DFT results

When *CH<sub>2</sub>CNH → *CH<sub>2</sub>CN + *H on NiSi<sub>2</sub>(111) (Si-terminated) is calculated with r2SCAN+rVV10//rev-vdW-DF2 (remark: not checked against measurements), the reaction energy at infinite separation of the adsorbed species is 0.38 eV.
When the reaction O-[C5H13O2Si]* + MoOCl4 → O-MoOCl3* + [C5H13O2Si]Cl at a full inhibitor layer of trimethoxy(propyl)silane (bound by Si(nPr)(OMe)3 + H* → SiC5H13O2* + CH4O; 2.8 per nm²) on a-SiO<sub>2</sub> with a surface OH coverage of 4.1 per nm² (at a gas pressure of 10 Pa, in a 1.45 nm² simulation cell) is calculated with transition-state theory on rev-vdW-DF2//r2SCAN+rVV10 (remark: not checked against measurements; one patch of a glass that a learned potential made; the slab has a lower form; with estimated vibrations), the Arrhenius activation energy referenced to the adsorbed state at 400 °C is 1.92 eV, the common logarithm of the forward reaction rate coefficient (per second, from the adsorbed state) at 400 °C is -2.7, the lg(k<sub>rev</sub>/s⁻¹), T = 400 °C is 2.9 and the log10 of the fraction of impinging molecules that react at 400 °C is -16.7.
When the gas-phase dissociation InH(OtBu) → In(OtBu) + H is calculated with CCSD(T)//ωB97X-D3(BJ) (remark: not checked against measurements), the BDE(0 K) is 0.83 eV.
We ran r2SCAN molecular dynamics on one impact of a neutral 25 eV Ar atom on chlorinated monoclinic HfO2(-111), with 2.3 terminal Cl and 6.9 bridging Cl per nm² (incident along the normal, on a line that passes 0.48 Å from Cl 1.1 Å above the top and 1.72 Å from Hf 0.6 Å below the top, slab at 0 K) (remark: one trajectory, not a mean) and found that its highest single-atom chlorine recoil energy in the target is 15.49 eV.
We ran ωB97M-V/SMD//B3LYP-D4 with 12 explicit outer waters on AgCl<sub>3</sub>(H<sub>2</sub>O)²⁻ (aq) (singlet tetrahedral complex) and found that its Σq_IAO(outer H2O) is -0.43 e.
We ran ωB97M-V without VV10//ωB97X-D3(BJ) on gaseous ZnEt(CF3) (name: ethyl(trifluoromethyl)zinc) (remark: not checked against measurements) and found that its mean static electronic polarizability ⟨α⟩ is 9.73 Å3.
When the reaction NH2N* → NH2* + N* on Mo(321) is calculated with RPBE//rev-vdW-DF2 (remark: not checked against measurements), the reaction energy at infinite separation of the adsorbed species is -2.43 eV.
When a neutral Ar atom interacting with a neutral Rb atom in vacuum (lowest-energy electronic solution found, vs. two non-interacting atoms) is calculated with scalar-relativistic ωB97M-V (remark: not checked against measurements), the pair interaction energy at an interatomic distance of 0.2 Å is 12077.6 eV, the pair interaction energy at an interatomic distance of 0.25 Å is 7388.2 eV, the pair interaction energy at an interatomic distance of 0.3 Å is 4826.2 eV, the pair interaction energy at an interatomic distance of 0.35 Å is 3343.6 eV, the pair interaction energy at an interatomic distance of 0.4 Å is 2417.1 eV and the pair interaction energy at an interatomic distance of 0.45 Å is 1744.1 eV.
We ran ωB97X-D3(BJ) on the gas-phase silylation MoCl5 + SiHCl3 → Mo(SiCl3)Cl4 + HCl and found that its length of the reacting Mo–Cl bond in the first reactant is 2.28 Å, its Mayer bond order of the reacting Mo-Cl bond in the first reactant is 1.13, its atomic charge of Mo in the first reactant from Hirshfeld population analysis is 0.65 e, its length of the reacting H–Si bond in the second reactant is 1.47 Å and its second-reactant Mayer bond order for the H–Si bond that undergoes reaction is 0.94.
We ran r2SCAN with semicore states on the 24 Ga atoms in amorphous InGaZnO<sub>4</sub> generated with a cooling rate of 270 K/ps (pristine, quenched model 2) (remark: such values missed their lab check; a learned potential made the glass) and found that its mean absolute ⁷¹Ga NQCC (C_Q) over all Ga nuclei is 17.8 MHz, its magnitude of the ⁷¹Ga quadrupole coupling constant C_Q averaged over the 21 atoms with 4 O nearest neighbors is 17.6 MHz and its magnitude of the ⁷¹Ga quadrupole coupling constant C_Q averaged over the 3 atoms with 5 O nearest neighbors is 19.0 MHz.
We ran a collision-limit estimate on PBE0-D3(BJ) with Lindemann falloff on the gas-phase reaction Ru(cod)(CO)3 → Ru(cod)(CO)2 + CO (cod: 1,5-cyclooctadiene) (remark: not checked against measurements) and found that its log k upper limit (base 10, k in s⁻¹) at 300 °C and 100 Pa N<sub>2</sub> is 4.5.
When 2H-WS2 (P63/mmc) with P on 6.25% of the S sites (2.3×10²¹ cm⁻³) (bulk layered crystal, periodic array of neutral dopants, at the undoped r2SCAN+rVV10 lattice, no spin-orbit coupling) is calculated with LAK on r2SCAN+rVV10 geometries (remark: not checked against measurements), the ΔE on doping of the lowest split VBM level is -0.874 eV, the spectral weight of the lowest sublevel of the split valence band edge is 11 %, the energy of the second-lowest VBM-derived level in the doped crystal relative to the undoped VBM is 0.289 eV and the spectral weight of the second-lowest sublevel of the split valence band edge is 88 %.
When the ligand transfer F* + AlCl(CH3)2 → CH3* + AlFCl(CH3), which hands CH3 to a top Al atom (originally bonded to 3 O and 3 F) on fluorinated α-Al<sub>2</sub>O<sub>3</sub>(0001) with 15.3×10¹⁴ F/cm² (surface area of 1.37 nm² per cell) is calculated with r2SCAN+rVV10 (remark: not checked against measurements), the pre-reaction adsorption energy, negative for a bound state is -0.40 eV and the reaction energy with the surface in its lowest-energy configuration found, separated reactants to separated products is 1.01 eV.
When substitutional Ge on the Si site at the (111) intrinsic stacking fault in cubic SiC (space group F-43m) (net charge 0 e) is calculated with r2SCAN (VASP), the Bader charge of Ge at the site nearest the fault plane is 1.5 e, the minimum Ge–C separation for the site nearest the fault plane is 1.957 Å, the off-center displacement of Ge at the site closest to the fault plane is 0.01 Å, the Bader charge of Ge far from the fault is 1.5 e, the distance from Ge to its nearest C neighbor in the bulk-like region far from the fault is 1.956 Å and the off-center displacement of Ge far from the fault is 0.00 Å.
When H(ads) on Ir(111) with an existing CH<sub>2</sub>CHCH<sub>2</sub> coverage of 1.9 nm⁻² (in-plane cell area 1.03 nm²) is calculated with rev-vdW-DF2, the net charge of the adsorbed species by Bader analysis is -0.09 e, the work function change upon adsorption, ΔΦ is 0.00 eV and the highest harmonic wavenumber of the adsorbate is 2103 cm-1.
When the cyclo-C(CHC)CCCHCHCH adsorption structure on Ru(0001) is calculated with r2SCAN+rVV10//rev-vdW-DF2 (remark: the same calculation in rev-vdW-DF2 missed its lab check), the formation energy referenced to gas-phase CH<sub>4</sub> and H<sub>2</sub> is 8.69 eV.
When monoclinic (P21/c) Hf0.5Zr0.5O2 with Gd on 6.25% of the cation sites, Ce on 3.12% of the cation sites and compensating vacancies on 1.56% of the O sites (stress-free, one quasi-random Zr15Hf14Gd2CeO63 cell) is calculated with r2SCAN meta-GGA (remark: not checked against measurements), the energy relative to the polar orthorhombic Pca2_1 phase is -34.2 meV per formula unit.
We ran RPBE on the B_Si substitutional defect at the coincidence-site-lattice interface of Si-terminated CoSi<sub>2</sub>(111) and Ru(0001) (A = 0.86 nm² per solute, coincidence lattice of 7:13 surface meshes, azimuthal rotation 5.2°, Ru strained by 2% and 2%) (remark: not checked against measurements; an idealized interface, with no sites tried inside the Ru) and found that its minimum segregation energy over all sites, relative to a substitutional site in bulk CoSi<sub>2</sub> (negative if bound) is -1.01 eV.
When breithauptite (NiSb) (space group P63/mmc) is calculated with r2SCAN + Boltzmann transport with electron-phonon scattering (remark: this method missed its lab check), the electrical resistivity due to phonon scattering at 295 K, current along a is 7.62 uOhm cm, the c-axis phonon-limited resistivity at 295 K is 9.86 uOhm cm, the resistivity due to phonon scattering at T = 295 K (1/σ<sub>avg</sub>, with σ averaged over directions) is 8.25 uOhm cm and the electron mean free path λ at 295 K, from the ρλ product and the phonon-limited resistivity is 12.2 nm.
When Ru-doped Cu(111)/bcc Ta(110) coincidence interface (A = 0.78 nm² per solute, coincidence lattice of 14:10 surface meshes, azimuthal rotation 10.2°, Ta strained by 3.1% and -2.7%) is calculated with r2SCAN meta-GGA (remark: this method missed its lab check; an idealized interface, with no sites tried inside the Ta; the conductor would break within itself first), the Δ(2γ_int) per solute atom in the Rice-Wang model, solute on the Ta fracture surface (negative = embrittling) is -0.03 eV and the change in ideal work of separation per area, solute remaining on the Ta surface is -0.01 J m-2.
We ran r2SCAN on r2SCAN+rVV10 geometries on a free-standing (-111) slab of monoclinic (P21/c) ZrO<sub>2</sub> with 2 cation layers (adsorbate-free) (remark: not checked against measurements) and found that its surface formation energy (mean of both faces) is 1.1 J m-2, its ΔE vs. bulk monoclinic (P21/c) is 769.8 meV per cation and its absolute difference in E<sub>vac</sub> between the top and bottom surfaces is 0.00 eV.
We ran r2SCAN-D4/SMD//B3LYP-D4 with 12 explicit outer waters on the complexation equilibrium [Sr(H<sub>2</sub>O)<sub>9</sub>]²⁺ + C<sub>2</sub>H<sub>3</sub>O<sub>2</sub>⁻ ⇌ [Sr(C<sub>2</sub>H<sub>3</sub>O<sub>2</sub>)(H<sub>2</sub>O)<sub>8</sub>]⁺ + H<sub>2</sub>O in water (ligand, in any protonation state: acetate) (remark: the same calculation in ωB97M-V/SMD missed its lab check; the method's mean absolute error on like measurements is 1.9 log units) and found that its decadic logarithm of the complexation constant at 25 °C is 1.0.
We ran rev-vdW-DF2 on the reaction Mo(NH2)(Cp)* + H* → Mo(NH2)* + CpH* on Mo/N-terminated β-Mo2N(001) (remark: this method missed its lab check; only an estimate, as no saddle converged) and found that its energy barrier measured from the isolated adsorbed reactants is 2.26 eV.
When a Zn atom (bonded to 5 O; 3.78 Å from the defect) at interstitial H (charge -1; as H on metal; nearest metals Zn at 1.7 Å, Zn at 1.9 Å, Ga at 2.4 Å, Ga at 3.2 Å and Zn at 3.3 Å) in non-crystalline Ga-Zn oxide of metal composition Ga:Zn = 1:1 is calculated with r2SCAN meta-GGA (remark: such values missed their lab check; a learned potential made the glass; usually not the lowest form at this charge; the sign means little, as η is near 1), the C_Q (e²qQ/h) of ⁶⁷Zn is 14.9 MHz and the asymmetry parameter η of the electric field gradient tensor is 0.99.